First-principles data

| Compound | Space group | System | Method | Remark | Result |
|---|---|---|---|---|---|
| orthorhombic Al3In3PSb5 | No. 25 | at the lattice parameters of In3Ga3PSb5 | DFT (r2SCAN) | doubtful | refractive index at 193 nm 0.621 |
| tetragonal BiZrEr | No. 129 | 6 GPa | DFT (r2SCAN) | doubtful | density of states within about 0.2 eV of the Fermi level 2.117 states/eV per atom |
| monoclinic C6Br2N4S2 | No. 14 | 6 GPa | revM06 | - | computed band gap 2.80 eV |
| trigonal Nb2SiSTe | No. 156 | - | optB88-vdW | - | density of states within about 0.2 eV of the Fermi level 0.385 states/eV per atom |
| Fe2Co7Pd3 | Cm | - | EAM (force field) | - | bulk modulus 171 GPa |
| tetragonal Ni9CrSc2 | No. 123 | +1.5% strain along [001], no Poisson relaxation | PET-OMat-S (machine-learned potential) | - | energy relative to the unstrained cell 1.849 meV/atom; uniaxial stress, positive in tension 3.242 GPa |
| LiPtSn | F-43m | - | hybrid DFT (HSE06) | - | density of states within about 0.2 eV of the Fermi level 0.387 states/eV per atom; mean Fermi velocity 10.28 10⁵ m/s; shear modulus (Hill average) 13.07 GPa; Young's modulus (Hill average) 37.36 GPa; elastic constant C11 105.6 GPa; elastic constant C12 78.13 GPa |
| trigonal Al2CrNb3Si2 | No. 156 | - | PET-OMat-S (machine-learned potential) | - | volume 17.0 Å³ per atom |